Q: What does LC-ωPBE-D3(BJ)/SMD//B3LYP-D4 with no outer waters and a literature proton hydration energy give for the aqueous equilibrium [Bi(NH3)2(H2O)6]³⁺ ⇌ [Bi(NH3)2(OH)(H2O)3]²⁺ + 2 H2O + H⁺ (remark: the same calculation in ωB97M-V/SMD missed its lab check; the method's mean absolute error on like measurements is 4.1 log units)?
A: The pK_a at 25 °C is -3.4.